DFT results

When Ga substituting for V in Ni3V2O8 (space group Cmce) (1 in 4) is calculated with HSE06 (remark: doubtful: it includes the strain energy of another functional's geometry), the substitution energy is 6.24 eV.
When hafnium replacing uranium (Hf_U) (18-fold site) in U2Ni12P7 (space group No. 174) (substituted fraction x = 1/4) is calculated with HSE06, the density of states within about 0.4 eV of the Fermi level is 0.361 states/eV per atom, the spin polarisation near the Fermi level is -3.54 %, the net spin moment of the cell is 8.287 μB and the largest spin moment on one atom is 2.077 μB.
When arsenic replacing germanium (As_Ge) in YCoRuGe2 (space group No. 119) (10% As-doped) is calculated with r2SCAN, the lattice constant a is 4.064 Å, the lattice constant c is 10.06 Å, the mean distance from the doped site to its 5 nearest neighbours is 2.406 Å and the change in volume per atom is -0.137 %.
We ran BEEF-vdW on a (100)-oriented surface of La3Mn2N5 (space group No. 71) (3.6 Å thin film) (remark: not the ground state) and found that its density of states within about 0.2 eV of the Fermi level is 0.320 states/eV per atom, its spin polarisation near the Fermi level is 41.53 % and its largest spin moment on one atom is 3.357 μB.
When Ti4PtZn (space group P4/mmm) is calculated with HSE06, the density of states within about 0.2 eV of the Fermi level is 0.463 states/eV per atom.
When a (001)-oriented surface of Ti4NiAl7 (space group No. 71) (12.0 Å thin film) is calculated with PBEsol, the work function is 4.30 eV.
When a (0001) film of Cu3Si (about 8 Å thick) is calculated with r2SCAN, the calculated band gap is 0.00 eV.
When a neutral vacancy on the sulfur sublattice (V_S) (site 5 of 6) in Cd4Zn3S6Se (space group No. 160) (pure-element reservoirs, 42-atom supercell) is calculated with PET-OMat-S (machine-learned potential), the formation energy is 3.58 eV.
When copper replacing nickel (Cu_Ni) in half-Heusler UNiSn (substituted fraction x = 1/8) is calculated with PBEsol, the lattice constant a is 6.310 Å, the mean distance from the doped site to its 8 nearest neighbours is 2.762 Å and the change in volume per atom is 0.670 %.
We ran PBEsol+DMFT on a (110)-oriented surface of D03 Fe3Ge (4.0 Å thin film) and found that its largest lasting moment of a d shell in the paramagnet is 2.603 μB and its largest instantaneous moment of a d shell is 2.793 μB.
We ran r2SCAN on Zr4Ir4Si3Ge (space group No. 6) and found that its density of states within about 0.4 eV of the Fermi level is 0.508 states/eV per atom, its shear modulus (Hill average) is 113.8 GPa, its Young's modulus (Hill average) is 289.2 GPa, its energy of mixing from ZrIrGe and ZrIrSi in the Pnma structure is -2.166 meV/atom, its Poisson's ratio (Hill average) is 0.270 and its longitudinal speed of sound in a polycrystal is 5.731 km/s.
We ran HSEsol on a (11-20)-oriented surface of MnRh3Ga2 (space group No. 164) (6.3 Å thin film) and found that its calculated band gap is 0.00 eV.
When Ti8Ta (space group No. 139) is calculated with PBEsol, the bulk modulus is 124 GPa.
We ran PBEsol on Si substituting for Al (next to 3 C) in Al8C3N4 (space group R-3m) (12.5% Si) and found that its density of states within about 0.4 eV of the Fermi level is 0.135 states/eV per atom.
When gallium replacing nickel (Ga_Ni) in Nb3NiSe6 (space group No. 182) (substituted fraction x = 1/4) is calculated with HISS (remark: not the ground state), the net spin moment of the cell is 5.365 μB and the largest spin moment on one atom is 1.496 μB.
When Mo3Ga2B2 (space group No. 71) is calculated with optPBE-vdW (remark: doubtful: it includes the strain energy of another functional's geometry), the formation energy is 0.16 eV per atom.